Calculations on a neutral vacant P site (next to 2 Ga and 2 In) in ordered In0.4Ga0.6P0.8As0.2 in Cm, #8 (30-atom cell, from the pure elements) with HSE (remark: doubtful: it includes the strain energy of another functional's geometry) yield an energy of formation of 3.39 eV. With r²SCAN, we obtain for a neutral Ga interstitial in LaYNi4Ga2 in P-6m2 (32-atom cell, from the pure elements) an energy of formation of 0.39 eV. With mBEEF, we obtain for a neutral Ta-on-W antisite (next to 8 Ta) in Ta7W5 in Cmmm (24-atom cell, W-rich) (remark: doubtful: it includes the strain energy of another functional's geometry) an energy of formation of 0.29 eV. Calculations on a neutral Nb-on-Ru antisite in NbRuPt2 in P4/mmm (32-atom cell, from the pure elements) with HSE (remark: doubtful: it includes the strain energy of another functional's geometry) yield an energy of formation of -0.06 eV. With MACE-MPA-0 (machine-learned potential), we obtain for a neutral vacant Ge site (site 1 of 2) in YGe2TaO8 in I-4m2, #119 (36-atom cell, from the pure elements) (remark: doubtful) an energy of formation of 9.80 eV. Calculations on neutral interstitial Hf in HfRe3S4Te4 in R3m, #160 (24-atom cell, from the pure elements) with optB88-vdW (remark: doubtful: it includes the strain energy of another functional's geometry) yield an energy of formation of 0.41 eV. With AM05, we obtain for a neutral Rh-on-Cu antisite in CuRhF6 in R-3 (32-atom cell, from the pure elements) an energy of formation of -0.23 eV. With r²SCAN, we obtain for a neutral P-on-Ni antisite in Nb4NiP in P4/mcc, #124 (24-atom cell, from the pure elements) an energy of formation of -2.33 eV. With r²SCAN, we obtain for a neutral Se-on-Mo antisite in MoCu3Se4 in P-43m (32-atom cell, from the pure elements) an energy of formation of 2.49 eV. Calculations on a neutral Rh vacancy in LaRh2CoB in P4/mmm (30-atom cell, from the pure elements) with MACE-MPA-0 (machine-learned potential) yield an energy of formation of 1.01 eV. With mBEEF, we obtain for a neutral Au-on-Sn antisite in AgAuSn in F-43m, #216 (24-atom cell, from the pure elements) (remark: doubtful: it includes the strain energy of another functional's geometry) an energy of formation of 1.04 eV. With GGA-PBEsol, we obtain for a neutral P-on-V antisite (14-fold site) in V5B2P in I4/mcm (32-atom cell, from the pure elements) an energy of formation of 2.44 eV. Calculations on a neutral Ru vacancy in ZrRuPdGa in I-4m2 (32-atom cell, from the pure elements) with r²SCAN yield an energy of formation of 1.12 eV. With r²SCAN, we obtain for neutral interstitial Au in Ni6AuAg3In2 in P3m1, #156 (36-atom cell, from the pure elements) an energy of formation of -0.50 eV. Calculations on a neutral Y-on-Al antisite in MgY2Al in P4/mmm, #123 (32-atom cell, from the pure elements) with HSE (remark: doubtful: it includes the strain energy of another functional's geometry) yield an energy of formation of 1.97 eV. With r2SCAN+D4, we obtain for a neutral S vacancy (5-fold site) in KThCuS3 in Cmcm (36-atom cell, from the pure elements) (remark: doubtful: it includes the strain energy of another functional's geometry) an energy of formation of 4.55 eV.